First-principles data

r2SCAN+rVV10 run on clean anatase TiO2 (101) slab, reaction Ti(dmae)2* + Hdmae(g) → Ti(dmae)3* + H* (on O) (dmae = 2-dimethylaminoethoxide) at a top Ti atom (originally bonded to 5 O), 1.55 nm² cell (remark: not checked against measurements; a state may be metastable; crowded by its periodic images) finished: reaction energy of the ligand's uptake = -0.52 eV
PBEsol ΔSCF on r2SCAN+rVV10 geometries run on clean InP(110) slab, O atom (in OH; bonded to H, and to In of the surface) of the adsorbed product of the step H2O → OH* + H* (H2O dissociates at a bond to H), coverage 0.68 per nm² (remark: not checked against measurements; the product may have lower forms) finished: core-level O 1s binding-energy shift (relative to O bonded to 2 H in gaseous H2O) = -5.22 eV